Computed values

SnSeS (space group P6_3mc, #186) by r2SCAN + SOC => magnitude of the valence-band spin splitting 0.00 meV, CB spin splitting 0.00 meV, conduction band spin splitting parameter αc 0.06 eV Å
FrIn(SeO4)2 (space group P-3) by r2SCAN + SOC => magnitude of the valence-band spin splitting 0.00 meV, k-linear spin-splitting coefficient of the valence band 0.00 eV Å, CB spin splitting 0.00 meV, conduction band spin splitting parameter αc 0.00 eV Å
PdO2 (space group Pnnm) by r2SCAN + SOC => magnitude of the valence-band spin splitting 0.00 meV, k-linear spin-splitting coefficient of the valence band 0.00 eV Å, CB spin splitting 0.00 meV, conduction band spin splitting parameter αc 0.00 eV Å
Sr3PdSi2 (space group P21/c) by r2SCAN + SOC => magnitude of the valence-band spin splitting 0.00 meV, k-linear spin-splitting coefficient of the valence band 0.00 eV Å, CB spin splitting 0.00 meV, conduction band spin splitting parameter αc 0.00 eV Å
YBiO4 (space group P21/c) by r2SCAN + SOC => magnitude of the valence-band spin splitting 0.00 meV, k-linear spin-splitting coefficient of the valence band 0.00 eV Å, CB spin splitting 0.00 meV, conduction band spin splitting parameter αc 0.00 eV Å
C14H8Se2 (space group P21/c) by r2SCAN + SOC => magnitude of the valence-band spin splitting 0.00 meV, k-linear spin-splitting coefficient of the valence band 0.00 eV Å, CB spin splitting 0.00 meV, conduction band spin splitting parameter αc 0.00 eV Å
UH8C14O6 (space group C2/m, #12) by r2SCAN + SOC => magnitude of the valence-band spin splitting 0.00 meV, k-linear spin-splitting coefficient of the valence band 0.00 eV Å, CB spin splitting 0.00 meV, conduction band spin splitting parameter αc 0.00 eV Å
CaMgF4 (space group Cmc21) by r2SCAN + SOC => magnitude of the valence-band spin splitting 5 meV, CB spin splitting 0.00 meV